First-principles data

the Sr-Ca-Au compound SrCaAu<sub>4</sub> in P6/mmm was studied in r2SCAN, where its avg. Bader vol. (Sr) equals 19.3 Å^3, its avg. Bader vol. (Ca) equals 13.5 Å^3 and its avg. Bader vol. (Au) equals 27.8 Å^3.
Ce<sub>2</sub>Ni<sub>3</sub>CuSi<sub>4</sub> (cerium nickel copper silicide) in P-4m2 was studied in r2SCAN, where its avg. Bader vol. (Ce) equals 18.6 Å^3, its avg. Bader vol. (Ni) equals 14.4 Å^3, its avg. Bader vol. (Cu) equals 13.6 Å^3 and its avg. Bader vol. (Si) equals 15.1 Å^3.
RhS<sub>2</sub>SeY<sub>4</sub> in P2/m was studied in r2SCAN, where its avg. Bader vol. (Y) equals 15.5 Å^3, its avg. Bader vol. (Rh) equals 32.1 Å^3, its avg. Bader vol. (Se) equals 30.8 Å^3 and its avg. Bader vol. (S) equals 28.3 Å^3.
base-centered orthorhombic (BCO) nitinol was studied in r2SCAN, where its avg. Bader vol. (Ti) equals 10.2 Å^3 and its avg. Bader vol. (Ni) equals 16.8 Å^3.
Within r2SCAN+rVV10, K2Na3TlI6 in C2/m is found to have an avg. Bader vol. (K) of 22.3 Å^3, an avg. Bader vol. (Na) of 10.5 Å^3, an avg. Bader vol. (Tl) of 33.6 Å^3 and an avg. Bader vol. (I) of 56.7 Å^3.
the La-Rh-Ag compound La<sub>5</sub>RhAg<sub>2</sub> in Pnma was studied in r2SCAN, where its avg. Bader vol. (La) equals 27.6 Å^3, its avg. Bader vol. (Rh) equals 30.9 Å^3 and its avg. Bader vol. (Ag) equals 34.9 Å^3.
Within r2SCAN, BaNi<sub>5</sub>Ge<sub>2</sub> (barium nickel germanide) in Immm is found to have an avg. Bader vol. (Ba) of 22.8 Å^3, an avg. Bader vol. (Ni) of 14.0 Å^3 and an avg. Bader vol. (Ge) of 15.3 Å^3.
Ti6CoRh5 in Cmmm was studied in r2SCAN, where its avg. Bader vol. (Ti) equals 9.7 Å^3, its avg. Bader vol. (Co) equals 15.6 Å^3 and its avg. Bader vol. (Rh) equals 20.2 Å^3.
the Au-Cd-Al compound Au<sub>5</sub>CdAl<sub>2</sub> in Immm was studied in r2SCAN, where its avg. Bader vol. (Au) equals 23.6 Å^3, its avg. Bader vol. (Cd) equals 16.7 Å^3 and its avg. Bader vol. (Al) equals 6.7 Å^3.
Within r2SCAN, the Mg-Cu-Ga compound Mg<sub>2</sub>CuGa<sub>6</sub> in C2/m is found to have an avg. Bader vol. (Mg) of 7.1 Å^3, an avg. Bader vol. (Cu) of 17.2 Å^3 and an avg. Bader vol. (Ga) of 20.8 Å^3.
the Ba-Sr-Ca compound Ba<sub>2</sub>Sr<sub>3</sub>Ca<sub>4</sub> in C2/m was studied in r2SCAN, where its avg. Bader vol. (Ba) equals 47.5 Å^3, its avg. Bader vol. (Sr) equals 43.2 Å^3 and its avg. Bader vol. (Ca) equals 61.4 Å^3.
Within r2SCAN, the La-Sc-Ir compound LaSc<sub>2</sub>Ir<sub>2</sub> in I4/mmm is found to have an avg. Bader vol. (La) of 22.8 Å^3, an avg. Bader vol. (Sc) of 11.6 Å^3 and an avg. Bader vol. (Ir) of 32.1 Å^3.
Within r2SCAN, brannerite-type cadmium metavanadate in C2/m is found to have an avg. Bader vol. (Cd) of 14.0 Å^3, an avg. Bader vol. (V) of 6.6 Å^3 and an avg. Bader vol. (O) of 13.3 Å^3.
the Pd-Cu compound Pd<sub>5</sub>Cu in C2/m was studied in r2SCAN, where its avg. Bader vol. (Pd) equals 15.1 Å^3 and its avg. Bader vol. (Cu) equals 11.3 Å^3.
Br<sub>2</sub>NpO in Cm was studied in r2SCAN+rVV10, where its avg. Bader vol. (Np) equals 17.3 Å^3, its avg. Bader vol. (O) equals 11.2 Å^3 and its avg. Bader vol. (Br) equals 32.8 Å^3.
C<sub>17</sub>H<sub>16</sub>Cl<sub>2</sub>FePdS<sub>2</sub> in P-1 was studied in r2SCAN+rVV10, where its avg. Bader vol. (Fe) equals 10.0 Å^3, its avg. Bader vol. (Pd) equals 19.5 Å^3, its avg. Bader vol. (C) equals 10.8 Å^3, its avg. Bader vol. (H) equals 6.1 Å^3, its avg. Bader vol. (S) equals 20.0 Å^3 and its avg. Bader vol. (Cl) equals 31.2 Å^3.
Within r2SCAN, the Zr-Ni-In compound ZrNiIn in Pmma is found to have an avg. Bader vol. (Zr) of 15.1 Å^3, an avg. Bader vol. (Ni) of 16.9 Å^3 and an avg. Bader vol. (In) of 21.6 Å^3.
Within r2SCAN+rVV10, KSrBr<sub>3</sub> (potassium strontium bromide) in R-3 is found to have an avg. Bader vol. (K) of 22.2 Å^3, an avg. Bader vol. (Sr) of 19.8 Å^3 and an avg. Bader vol. (Br) of 46.7 Å^3.
RbBaVF<sub>6</sub> (rubidium barium vanadium fluoride) in P3m1 was studied in r2SCAN+U, where its avg. Bader vol. (Rb) equals 21.4 Å^3, its avg. Bader vol. (Ba) equals 23.1 Å^3, its avg. Bader vol. (V) equals 7.7 Å^3 and its avg. Bader vol. (F) equals 13.6 Å^3.
NbCoRuAl in F-43m was studied in r2SCAN, where its avg. Bader vol. (Nb) equals 12.9 Å^3, its avg. Bader vol. (Co) equals 14.4 Å^3, its avg. Bader vol. (Ru) equals 21.9 Å^3 and its avg. Bader vol. (Al) equals 6.7 Å^3.
Within r2SCAN, NbMnAs<sub>2</sub> (niobium manganese arsenide) in Pnma is found to have an avg. Bader vol. (Nb) of 14.3 Å^3, an avg. Bader vol. (Mn) of 11.7 Å^3 and an avg. Bader vol. (As) of 20.3 Å^3.
Within r2SCAN, the Ag-In-Al compound Ag<sub>4</sub>In<sub>2</sub>Al in Cm is found to have an avg. Bader vol. (Ag) of 19.8 Å^3, an avg. Bader vol. (In) of 20.2 Å^3 and an avg. Bader vol. (Al) of 12.3 Å^3.
the Ca-Ti-Ir compound CaTi<sub>4</sub>Ir<sub>5</sub> in P4/mmm was studied in r2SCAN, where its avg. Bader vol. (Ca) equals 12.4 Å^3, its avg. Bader vol. (Ti) equals 8.7 Å^3 and its avg. Bader vol. (Ir) equals 22.1 Å^3.
Within r2SCAN, VWAsP in Pmn21 is found to have an avg. Bader vol. (V) of 9.8 Å^3, an avg. Bader vol. (W) of 14.9 Å^3, an avg. Bader vol. (As) of 18.5 Å^3 and an avg. Bader vol. (P) of 16.8 Å^3.